DFT results

| formula | space group | measured | theory | lattice constant a [Å] | mass density [g/cm^3] | average nearest-neighbor distance [Å] | average interlayer distance d [Å] |
|---|---|---|---|---|---|---|---|
| alpha-PbO | P4/nmm | a = 3.975, c = 5.023 Å (red, tetragonal, 300 K), density = 9.35 g/cm³ (red, tetragonal (litharge), 303 K, X-ray) | rev-vdW-DF2 | 4.033 | 9.047 | 2.341 | 5.038 |